- VNaCsSe3 [Cmcm]: r²SCAN+rVV10 effective mass of electrons 1.50 mₑ
- ZrCu2TeSe2 [C2/m]: r2SCAN effective mass of electrons 0.51 mₑ
- SnSr2SeS3 [Ama2]: r²SCAN+rVV10 effective mass of electrons 0.52 mₑ
- Cs2RbGaBr4 [Imma]: r²SCAN+rVV10 effective mass of electrons 0.71 mₑ